First-principles data

r2SCAN run on Heusler Pd2MnSb (space group No. 225) finished: formation energy of the most stable exchange antisite pair = 0.57 eV
r2SCAN run on antiperovskite Ca3BiN finished: formation energy of the most stable exchange antisite pair = 8.10 eV
r2SCAN run on Y2CuAl8 (space group No. 123) finished: formation energy of the most stable exchange antisite pair = 1.09 eV
r2SCAN run on Li3SbO4 (space group P2/c) finished: formation energy of the most stable exchange antisite pair = 2.52 eV
r2SCAN run on Zr6CoSn2 (space group No. 189) finished: formation energy of the most stable exchange antisite pair = 1.17 eV
r2SCAN run on SrPd2Zn9 (space group I41/amd) finished: formation energy of the most stable exchange antisite pair = 0.19 eV
r2SCAN run on MnFeAl2 (space group No. 47) finished: formation energy of the most stable exchange antisite pair = 0.41 eV
r²SCAN+rVV10 run on InTe3 (space group Cmcm) finished: formation energy of the most stable exchange antisite pair = 0.58 eV
r2SCAN run on Sc2Ni6Si (space group C2/m) finished: formation energy of the most stable exchange antisite pair = 0.39 eV
r²SCAN+rVV10 run on Cd2Ge2SbP3 (space group No. 5) finished: formation energy of the most stable exchange antisite pair = 0.92 eV
r2SCAN run on NiSnSe (space group No. 198) (remark: another defect is cheaper) finished: formation energy of the most stable exchange antisite pair = 3.35 eV
r2SCAN run on BiInO2 (space group No. 194) finished: formation energy of the most stable exchange antisite pair = 1.56 eV
r2SCAN run on Mn4RuSi3 (space group No. 162) finished: formation energy of the most stable exchange antisite pair = -0.03 eV
r2SCAN run on ZrTiCo4 (space group No. 216) finished: formation energy of the most stable exchange antisite pair = -0.03 eV
r2SCAN run on Ga4AsP3 (space group No. 215) finished: formation energy of the most stable exchange antisite pair = 3.06 eV
r2SCAN run on L10 MnPd finished: formation energy of the most stable exchange antisite pair = 1.37 eV
r²SCANh run on orthorhombic Cu2ZnSiS4, elements: metals finished: formation energy of the most stable exchange antisite pair = 0.24 eV
r2SCAN run on NaCuTe (space group No. 129) finished: formation energy of the most stable exchange antisite pair = 1.08 eV
r2SCAN run on PbLa2Te4 (space group I-42d) finished: formation energy of the most stable exchange antisite pair = -0.13 eV
r2SCAN run on Rh2VSn (space group I4/mmm) finished: formation energy of the most stable exchange antisite pair = 1.24 eV
r2SCAN run on Fe7Ni (space group No. 229) finished: formation energy of the most stable exchange antisite pair = 0.02 eV
r²SCANh run on Ag4CdGe2S7 (space group Cc), elements: metals finished: formation energy of the most stable exchange antisite pair = 0.01 eV
r²SCAN+rVV10 run on chalcopyrite CuAlSe2 (space group I-42d), elements: metals finished: formation energy of the most stable exchange antisite pair = 1.25 eV
r2SCAN run on Bi3AsSe3 (space group No. 11) finished: formation energy of the most stable exchange antisite pair = 0.92 eV